Simulation summary

Calculations on Sb substituting for Si in Ge3Si3N8 (R-3m) (1 in 6) with PBE yield a calculated largest spacing between adjacent energy levels near the Fermi level of 2.253 eV and a calculated electronic gap between occupied and empty levels of 0.000 eV.
With r2SCAN, we obtain for a neutral Na vacancy (11-fold site) in Na6S5O (P31m) (36-atom cell) a calculated largest spacing between adjacent energy levels near the Fermi level of 1.347 eV and a calculated electronic gap between occupied and empty levels of 0.000 eV.